DFT-r2SCAN run on KHgF₃ (Pm3̄m) finished: lattice constant a = 4.518 Å, density = 5.341 g/cm³, mean distance to the nearest neighbour = 2.446 Å
r2SCAN+D3(BJ) run on Mo₂Re₂S₇Se (P3m1) finished: lattice constant a = 3.186 Å, lattice constant c = 24.59 Å, density = 6.663 g/cm³, mean distance to the nearest neighbour = 2.405 Å, shortest distance from Re to its first shell of neighbours = 2.365 Å, longest distance from Re to its first shell of neighbours = 2.554 Å
DFT-r2SCAN run on Zr₃TiSb₂As₂ (P3m1), P3m1 atomic arrangement with 20% mixed pairs finished: lattice constant a = 3.890 Å, lattice constant c = 13.18 Å, density = 6.871 g/cm³, mean distance to the nearest neighbour = 2.709 Å
DFT-PBEsol run on Fe₃Co₄Pd (Pm), ε_biax = +0.75% in the (001) plane finished: lattice constant a = 5.712 Å, lattice constant b = 2.797 Å, lattice constant c = 5.721 Å, density = 9.258 g/cm³, mean distance to the nearest neighbour = 2.407 Å, shortest distance from Pd to its first shell of neighbours = 2.537 Å
DFT-PBEsol run on FeRh4AuGa2 (P4/mmm), -1.5% biaxial strain in the (001) plane finished: lattice constant a = 3.995 Å, lattice constant c = 6.890 Å, density = 12.14 g/cm³, mean distance to the nearest neighbour = 2.597 Å, shortest distance from Au to its first shell of neighbours = 2.724 Å, longest distance from Au to its first shell of neighbours = 2.825 Å
DFT-PBEsol run on La₂MnZnAs₂S₂ (P4̄m2) finished: lattice constant a = 4.436 Å, lattice constant c = 8.940 Å, density = 5.777 g/cm³, mean distance to the nearest neighbour = 2.659 Å, shortest distance from La to its first shell of neighbours = 2.741 Å, longest distance from La to its first shell of neighbours = 2.741 Å
DFT-HSE06 run on chalcopyrite AgInS2 (I-42d), +0.75% biaxial strain in the (001) plane finished: lattice constant a = 5.955 Å, lattice constant c = 11.23 Å, density = 4.783 g/cm³, mean distance to the nearest neighbour = 2.504 Å, shortest distance from S to its first shell of neighbours = 2.477 Å, longest distance from S to its first shell of neighbours = 2.587 Å; vs observed: unstrained AgInS2 (chalcopyrite, I-42d): a = 5.828, c = 11.19 Å (298 K, low-temperature form), density 5 g/cm³ (X-ray)
DFT-r2SCAN run on Ta₃Nb₂W₃ (Immm) finished: lattice constant a = 3.240 Å, lattice constant b = 4.603 Å, lattice constant c = 18.33 Å, density = 15.55 g/cm³, mean distance to the nearest neighbour = 2.767 Å
DFT-r2SCAN run on MgZnSn₂As₄ (C2) finished: lattice constant a = 8.436 Å, lattice constant b = 11.88 Å, lattice constant c = 5.966 Å, density = 4.920 g/cm³, mean distance to the nearest neighbour = 2.532 Å
DFT-r2SCAN run on Tl₂BiO₅ (C2/c), -2.25% axial strain in the [100] direction finished: lattice constant a = 11.28 Å, lattice constant b = 5.843 Å, lattice constant c = 7.815 Å, density = 9.527 g/cm³, mean distance to the nearest neighbour = 2.190 Å, shortest distance from O to its first shell of neighbours = 2.160 Å
DFT-PBEsol run on Ti4CrCN4 (I4mm) finished: lattice constant a = 2.973 Å, lattice constant c = 20.99 Å, density = 5.578 g/cm³, mean distance to the nearest neighbour = 2.065 Å
DFT-HSE06 run on Ba₂HfZrF₁₂ (C222), ε_biax = +0.5% in the (100) plane finished: lattice constant a = 7.611 Å, lattice constant b = 11.43 Å, lattice constant c = 5.564 Å, density = 5.302 g/cm³, mean distance to the nearest neighbour = 2.149 Å, shortest distance from Zr to its first shell of neighbours = 2.036 Å
DFT-HSE06 run on BaSn2Te3 (P-3m1), -1.2% uniaxial strain along [0001] finished: lattice constant a = 4.667 Å, lattice constant c = 22.77 Å, density = 5.856 g/cm³, mean distance to the nearest neighbour = 3.261 Å, shortest distance from Te to its first shell of neighbours = 3.216 Å, longest distance from Te to its first shell of neighbours = 3.451 Å
DFT-r2SCAN run on MnB₂GeO₆ (R3̄), ferromagnetic configuration finished: lattice constant a = 4.629 Å, lattice constant c = 14.81 Å, density = 4.444 g/cm³, mean distance to the nearest neighbour = 1.511 Å
r2SCAN+D3(BJ) run on Sn₂H₇N₃O₂ (P1̄) (remark: doubtful) finished: lattice constant a = 4.716 Å
DFT-r2SCAN run on RhPtAgAl (F4̄3m) finished: lattice constant a = 6.227 Å, density = 11.91 g/cm³, mean distance to the nearest neighbour = 2.696 Å, shortest distance from Pt to its first shell of neighbours = 2.696 Å, longest distance from Pt to its first shell of neighbours = 2.696 Å